## monoclinic zirconia (P21/c, no. 14), osmium atom occupying a zirconium lattice site (Os_{Zr}), charge -1, spin 1/2, about C1 symmetry, nucleus: Zr with 7 O at 2.06 to 2.26 Å, 3.19 Å from the atom with the most spin
DD-PBE0 on HSE06 geometries results
net spin within the atom's Voronoi cell: 0.000 electrons

## silicon, gold–antimony complex (Au_{Si}–Sb_{Si}), charge +1, spin 1/2, about Cs symmetry, nucleus: Si with 4 Si at 2.34 to 2.36 Å, 3.75 Å from the atom with the most spin
HSE06 results
remark: the ground state is unsure
net spin within the atom's Voronoi cell: 0.027 electrons
local s-channel spin population (PAW-sphere projection): 0.002 electrons
site-projected net spin of p character (PAW sphere): 0.012 electrons
d contribution to the site's PAW-sphere spin magnetisation: 0.001 electrons